Computed values

electron-impact ion-pair formation from gas-phase C2H3F giving C2H3⁺ and F⁻ (parent molecule: fluoroethylene) was studied in CCSD(T)//ωB97X-D3(BJ) (remark: not checked against measurements), where its thermochemical threshold energy at 0 K equals 10.55 eV.
Within r2SCAN with semicore states, an O atom (bonded to 1 In and 2 Ga at 1.82 to 2.05 Å) in low-density a-InGaZnO4 model with ρ = 5.24 g·cm⁻³ (undefected host, quenched structure no. 5) (remark: such values missed their lab check; a learned potential made the glass) is found to have a quadrupole coupling C_Q of ¹⁷O of 5.06 MHz.